Calculated properties

When a mercury substitutional on silver (Hg_Ag) in Au6Ag2Zn3 in #12 (sublattice concentration 1/6) is calculated with r2SCAN, the mean dopant-site bond length (CN = 12) is 2.967 Å and the ΔV_atom/V_atom is 0.810 %.
When a silver substitutional on iridium (Ag_Ir) in L10 VIr (sublattice concentration 1/16) is calculated with r2SCAN (remark: doubtful: the cell, or its vacuum, may be too small for this result), the mean dopant-site bond length (CN = 12) is 2.749 Å.
When a lead substitutional on tin (Pb_Sn) in Au5Sn in #155 (sublattice concentration 1/4) is calculated with r2SCAN, the mean dopant-site bond length (CN = 12) is 3.038 Å and the ΔV_atom/V_atom is 1.320 %.
We ran r2SCAN on a lead substitutional on indium (Pb_In) in La7In in #225 (sublattice concentration 1/4) (remark: doubtful: the k-mesh, or the interpolation on it, may be too coarse) and found that its mean dopant-site bond length (CN = 12) is 3.605 Å.
We ran PBEsol on a europium substitutional on barium (Eu_Ba) in 2H-barium nickel trioxide (sublattice concentration 1/6) (remark: doubtful: the result may have an error that comes from the set-up or the analysis) and found that its mean dopant-site bond length (CN = 12) is 2.766 Å.
We ran r2SCAN on a nickel substitutional on copper (Ni_Cu) in Ag3Cu in #187 (sublattice concentration 1/9) and found that its mean dopant-site bond length (CN = 12) is 2.725 Å and its ΔV_atom/V_atom is -0.238 %.
When a calcium substitutional on barium (Ca_Ba) (site 1 of 2) in barium metatitanate in #20 (sublattice concentration 1/6) is calculated with r2SCAN (remark: doubtful: the result may have an error that comes from the set-up or the analysis), the mean dopant-site bond length (CN = 12) is 2.847 Å.
We ran r2SCAN on a mercury substitutional on indium (Hg_In) in AuAg2In in #119 (sublattice concentration 1/8) and found that its mean dopant-site bond length (CN = 12) is 2.969 Å and its ΔV_atom/V_atom is -0.026 %.
We ran r2SCAN on Ga substituting for Al (site 1 of 2) in Cu3Al in P3m1 (25% Ga) and found that its mean dopant-site bond length (CN = 12) is 2.622 Å and its ΔV_atom/V_atom is 0.208 %.
We ran PBEsol on a titanium substitutional on strontium (Ti_Sr) in cubic perovskite strontium metasilicate (sublattice concentration 1/8) (remark: doubtful: the result may have an error that comes from the set-up or the analysis) and found that its mean dopant-site bond length (CN = 12) is 2.554 Å.
When an iron substitutional on nickel (Fe_Ni) in PtNiCu2 in #139 (sublattice concentration 1/8) is calculated with r2SCAN (remark: doubtful: the cells may be in different spin or electronic states, so their differences needn't come from the stated change), the mean dopant-site bond length (CN = 12) is 2.603 Å and the ΔV_atom/V_atom is 0.715 %.
When a germanium substitutional on indium (Ge_In) in Sc3InS in #166 (sublattice concentration 1/7) is calculated with r2SCAN (remark: doubtful: a label or description may not fit the structure that was computed), the mean dopant-site bond length (CN = 12) is 3.155 Å.
When Ni substituting for Fe in hcp Fe in P63/mmc (1 in 36) is calculated with r2SCAN (remark: doubtful: the cells may be in different spin or electronic states, so their differences needn't come from the stated change), the mean dopant-site bond length (CN = 12) is 2.565 Å.
We ran PBEsol on a molybdenum substitutional on strontium (Mo_Sr) in cubic perovskite strontium ferrate(IV) (sublattice concentration 1/7) (remark: doubtful: the result may have an error that comes from the set-up or the analysis) and found that its mean dopant-site bond length (CN = 12) is 2.396 Å.
We ran PBEsol on a germanium substitutional on thallium (Ge_Tl) in AgCuTl2Cl6 in #139 (sublattice concentration 1/8) (remark: doubtful: the cell's symmetry or starting geometry may have kept it from a lower structure) and found that its mean dopant-site bond length (CN = 12) is 3.346 Å and its ΔV_atom/V_atom is 2.410 %.
When a niobium substitutional on cobalt (Nb_Co) in L12 VCo3 (16.7% Nb doping) is calculated with PBEsol, the mean dopant-site bond length (CN = 12) is 2.531 Å and the ΔV_atom/V_atom is 10.10 %.
When Cd substituting for Mn (site 3 of 4) in Mn in I-43m (1 in 29) is calculated with PBEsol (remark: doubtful: the cells may be in different spin or electronic states, so their differences needn't come from the stated change), the mean dopant-site bond length (CN = 12) is 2.600 Å and the ΔV_atom/V_atom is 3.682 %.
When a gold substitutional on copper (Au_Cu) in Cu3Au-type PdCu3 (8.33% Au doping) is calculated with r2SCAN, the mean dopant-site bond length (CN = 12) is 2.672 Å and the ΔV_atom/V_atom is 3.268 %.
When a niobium substitutional on platinum (Nb_Pt) (site 3 of 3) in tetragonal Pt3Al in #127 (sublattice concentration 1/24) is calculated with r2SCAN (remark: doubtful: the cells may differ in a second way, such as a distortion that only some of them made, so their differences needn't come from the stated change), the mean dopant-site bond length (CN = 12) is 2.800 Å.
When Ni substituting for Fe (site 3 of 4) in Fe4Co in P-3m1 (12.5% Ni) is calculated with r2SCAN (remark: doubtful: the cells may be in different spin or electronic states, so their differences needn't come from the stated change), the mean dopant-site bond length (CN = 12) is 2.502 Å.
We ran r2SCAN on a gold substitutional on palladium (Au_Pd) in L10 PdHg (25% Au doping) and found that its mean dopant-site bond length (CN = 12) is 2.952 Å and its ΔV_atom/V_atom is 2.757 %.
When a tungsten substitutional on plutonium (W_Pu) in PuGe3 in #123 (sublattice concentration 1/8) is calculated with PBEsol (remark: doubtful: the result may have an error that comes from the set-up or the analysis), the mean dopant-site bond length (CN = 12) is 2.943 Å.
When Al substituting for Zn in MgAgZn2 in I4/mmm (1 in 16) is calculated with r2SCAN, the mean dopant-site bond length (CN = 12) is 2.842 Å and the ΔV_atom/V_atom is 0.522 %.
When a germanium substitutional on silicon (Ge_Si) in Al5Si in #157 (sublattice concentration 1/12) is calculated with r2SCAN, the mean dopant-site bond length (CN = 12) is 2.839 Å and the ΔV_atom/V_atom is 0.426 %.